Q: What does OFR2 give for MgScIr4 (space group F-43m) (-1% uniaxial strain parallel to [111])?
A: The density of states within about 0.2 eV of the Fermi level is 0.869 states/eV per atom.

Task: estimate the PBEsol result for MgCd2SnO4 (space group Imm2) (under an applied pressure of 15 GPa).
Answer: density of states within about 0.2 eV of the Fermi level 0.144 states/eV per atom